Crystal	Symmetry	Theory	Result
RbPuRuO6	Imma	r2SCAN	site moments (Pu) 2.06 μB
Ta4Ir5Al	Pmmm	r2SCAN	elastic constant (C44) 129 GPa; elastic constant (C55) 61.6 GPa; elastic constant (C66) 130 GPa